Calculated properties

crystal	space group	system	functional	remark	result
VW<sub>2</sub>	I4/mmm	(001) slab, film thickness 9.2 Å	r²SCAN	-	γ<sub>surf</sub> 4.6 J/m²
Mn<sub>3</sub>Ga<sub>2</sub>Al<sub>2</sub>	C2/m	(100) slab, film thickness 4.0 Å	HISS	doubtful: it includes the strain energy of another functional's geometry	γ<sub>surf</sub> 1.2 J/m²
MoRu2	P63/mmc	-	LDA	-	mean density of states in a window of roughly ±0.2 eV centred on E<sub>F</sub> 0.914 states/eV per atom
Ir<sub>5</sub>Co	P-62m	(10-10) slab, film thickness 12.1 Å	GGA-PBEsol	not the ground state	net magnetic moment μ 0.3 Bohr magnetons per atom
Ta3Mo2	I4/mmm	(110) surface, 4.5 Å film	r2SCAN+SOC	-	work function Φ 4.6 eV
HfIr2In	I4/mmm	(100) surface, 6.4 Å film	GGA-PBEsol	-	mean density of states in a window of roughly ±0.2 eV centred on E<sub>F</sub> 0.780 states/eV per atom
Ti<sub>3</sub>Ga<sub>2</sub>N	P4<sub>1</sub>32	neutral V<sub>Ti</sub>, 24-atom supercell, referenced to the pure elements	r2SCAN+SOC	-	formation energy 2.8 eV
nine-layer rhombohedral BaRuO<sub>3</sub>	-	Pt<sub>Ru</sub> (site 1 of 2), on 1 of 6 sublattice sites	HISS	-	mean density of states in a window of roughly ±0.4 eV centred on E<sub>F</sub> 0.214 states/eV per atom
MgYAl	P63/mmc	(10-10) surface, 8.7 Å film	r²SCAN	-	work function Φ 3.6 eV
CuInSiTe<sub>4</sub>	I-4	Mn<sub>Cu</sub>, on 1 of 5 sublattice sites	GGA-PBEsol	-	total spin moment m<sub>s</sub> of the cell 4 Bohr magnetons; maximum atom-resolved spin moment 3.763 Bohr magnetons
Zr<sub>2</sub>NiCu	P2<sub>1</sub>/m	(010) slab, film thickness 4.1 Å	BLYP	doubtful: it includes the strain energy of another functional's geometry	γ<sub>surf</sub> 1.5 J/m²
GaAlSe<sub>3</sub>	C2/m	freestanding sheet, 2L	rev-vdW-DF2	-	electron effective mass 0.20 mₑ
GeSi13	P1	neutral Ge-on-Si antisite (site 4 of 7), 42-atom cell	GFN1-xTB (tight binding)	-	calculated largest spacing between adjacent energy levels near the Fermi level 0.483 eV; calculated HOMO-LUMO gap 0.483 eV
Sr<sub>2</sub>P	R-3m	(11-20) slab, film thickness 8.8 Å	r2SCAN+SOC	doubtful: the gap is so narrow that the bands may be crossed or inverted	calculated minimum direct energy gap 0.307 eV
HfTi<sub>3</sub>Si<sub>4</sub>	Pmc2<sub>1</sub>	-	optB88-vdW	doubtful: it includes the strain energy of another functional's geometry	ΔH<sub>f</sub> -0.7 eV/atom
orthorhombic RuB<sub>2</sub>	-	(100) slab, film thickness 5.7 Å	r²SCAN	-	work function Φ 5.1 eV